DFT results

gaseous La(OH), name: hydroxolanthanum by ωB97M-V//ωB97X-D3(BJ) (remark: not a one-electron transition, so may not be a spectrum's first strong band) => La 6s character of the orbital vacated on vertical ionization 87 %, La 5d character of the orbital vacated on vertical ionization 9 %, rms radius of the hole orbital for vertical ionization 2.4 angstrom
bare Ru(0001) slab, H2O adsorbed on a full inhibitor layer of aniline (bound by aniline → C6H6N* + ½ H2; 1.9 per nm²), 1.57 nm² supercell, gas pressure 10 Pa by transition-state theory on rev-vdW-DF2//r2SCAN+rVV10 (remark: r2SCAN+rVV10 missed its lab check on layers' densities and losses) => log10 of the equilibrium fractional coverage by the intact molecule at 250 °C, ignoring reactions -4.9
substitutional N at the O site in amorphous InGaZnO4, where the removed O had bonds to Ga (1.85 Å), Zn (2.05 Å) and In (2.16 and 2.55 Å) by DD-PBE0 (remark: a learned potential made the glass; not checked against measurements, and a related check on crystals missed; one site in one model) => (+/-) thermodynamic transition level below the conduction band edge 1.24 eV, (+/-) thermodynamic transition level above the valence band edge 2.09 eV
titanium aluminum nitride (TiAlN2) (I4_1/amd), H at an interstitial site, alternative low-energy site, H coordinated by 1 N, 1.00 Å from the nearest ideal N position by r2SCAN+rVV10 on rescaled r2SCAN geometries (remark: not checked against measurements) => relative energy (above r2SCAN's most stable site, which has H next to 2 Ti and 4 N and 2 Al; without zero-point energy) 0.23 eV
monoclinic HfO2 (P21/c), Ir on Hf's site, net spin 1 μB at charge -2 and 0 μB at charge -3 by HISS (remark: one charge is never the lowest (negative U); the host also self-traps holes; such values missed their lab check) => emission bandwidth at 0 K for hole capture by a center of charge -3 0.46 eV
gas-phase reaction ScCp2H → ScCp2 + H by ωB97M-V//PBE0-D3(BJ) (remark: not checked against measurements) => bond dissociation enthalpy at 298 K 283.1 kJ mol⁻¹, ΔrG (298 K, 1 bar) 247 kJ mol⁻¹, ΔrG (500 K, 1 bar) 223 kJ mol⁻¹, ΔrG (700 K, 1 bar) 200 kJ mol⁻¹
Ru4Al3B2 (P4/mmm), r2SCAN structure by PBEsol => ρλ along the a axis at constant λ 28.1 ×10⁻¹⁶ Ω m², ρλ along the c axis at constant λ 14.3 ×10⁻¹⁶ Ω m², ρλ product (constant mean free path, from the direction-averaged conductivity) 21.2 ×10⁻¹⁶ Ω m²
hydroxylated hexagonal La2O3(0001), with 10.0 OH per nm², surface O atom (bonded to H and 2 La, and to Hf of the adsorbate; 0.1 Å above the adsorbate-free surface's top heavy atom) beside the adsorbed product of the step O-H* + Hf(NMe2)4 → O-Hf(NMe2)3* + HNMe2, coverage 0.83 per nm² by r2SCAN ΔSCF on r2SCAN+rVV10 geometries (remark: its lab check passed, but had no case like this; one of several forms of this termination; the surface is metastable, as it has a lower form; the substrate's O line converged slowly; the product may have lower forms; a little less sure, as it converged slowly) => XPS chemical shift of O 1s from the substrate component 2.76 eV, final-state component of the O 1s CLS (referenced to the substrate line) 1.34 eV
single Au atom adsorbed at a close-packed step of Mo(110) by r2SCAN+rVV10 (remark: the slab's magnetism may be an artefact) => adsorption energy difference between the foot of the step and the terrace (step minus terrace, negative if the step is favored) -0.464 eV
InMe3 adsorbed on β-Si3N4(0001) with 6.0 OH and 6.0 NH per nm², molecular adsorbate, areal density 0.67 nm⁻² by r2SCAN+rVV10 (remark: the surface is metastable, as it has a lower form) => shortest interfacial In-O bond, adsorbate In to substrate O 2.40 angstrom, maximum adsorption-induced In–C bond length change 0.021 angstrom
gaseous Au(CNMe), name: (methyl isocyanide)gold by ωB97M-V//ωB97X-D3(BJ) => Au 6s character of the orbital vacated on vertical ionization 67 %, C 2s character of the orbital vacated on vertical ionization 12 %, Au 5d character of the orbital vacated on vertical ionization 5 %, portion of the vertically ionised orbital falling outside the shells occupied in the free atoms 13 %, rms radius of the hole orbital for vertical ionization 1.7 angstrom
the aqueous cleavage of the Si-Ge bond of SiHF2-GeH3 (a cluster model of SiGe) by water, 3 further explicit waters, in pure water, associative path by PBE0-D3(BJ)/SMD//B3LYP-D4 (remark: this method missed its lab check; ωB97M-V's barriers for Ge and SiGe are far above those from measured etch rates) => activation free energy at 25 °C (largest rise from the reactants or any earlier minimum) 65.1 kJ mol⁻¹, log10 of the per-bond transition state theory rate in s⁻¹ at 25 °C in pure H2O 1.4
the W adatom on bcc W(310), ideal cut by RPBE + transition-state theory with r2SCAN vibrations (remark: the same calculation in r2SCAN missed its lab check) => log10 of the defect diffusivity perpendicular to [001] in cm²/s at 300 °C -25.5, log10 δD_s (cm³/s) at 100 °C, ⊥ [001] -49.4, log10 δD_s (cm³/s) at 300 °C, ⊥ [001] -35.2, log10 δD_s (cm³/s) at 400 °C, ⊥ [001] -31.2
the gas-phase dissociative electron attachment e⁻ + AlMe2(NHtBu) → AlMe2⁻ + NHtBu by B2GP-PLYP-D3(BJ)//ωB97X-D3(BJ) (remark: not checked against measurements) => thermochemical threshold at 0 K 3.57 eV
H-covered Ge(001)-2×1, reaction Si3H8(g) + H* → SiH3* + Si2H6(g) (exchange with a surface group; the molecule's Si atom gives one of its own H atoms to the leaving group, and takes the surface's) at a surface Ge atom, 2.56 nm² cell by r2SCAN+rVV10 => transition-state interatomic distance of the Si–Ge bond made in the reaction 3.42 angstrom, TS bond distance Si-H, shorter of the two bonds formed in the reaction 1.61 angstrom, TS bond distance Si-H, longer of the two bonds formed in the reaction 2.18 angstrom, TS bond length of the Si–Si bond that is cleaved 2.85 angstrom, R(Si-H) in the transition-state geometry, bond broken 1.68 angstrom, R(Ge-H) in the transition-state geometry, bond broken 1.58 angstrom
pristine TiN(100), reaction [C2H5O]* + RuCp2 → C5H5* + [C2H5O]Ru(C5H5) (RuCp2 = bis(cyclopentadienyl)ruthenium) at a full inhibitor layer of ethanol (bound by EtOH → C2H5O* + ½ H2; 6.7 per nm²), 1.78 nm² supercell, gas pressure 10 Pa by transition-state theory on optB88-vdW//r2SCAN+rVV10 (remark: not checked against measurements; from a constrained structure, not a true saddle; the final products' energy is unknown; with estimated vibrations) => log10(net TOF / s⁻¹) at 150 °C, without competing reactions -76.0, log10(net TOF / s⁻¹) at 250 °C, without competing reactions -61.4, log10(net TOF / s⁻¹) at 350 °C, without competing reactions -51.5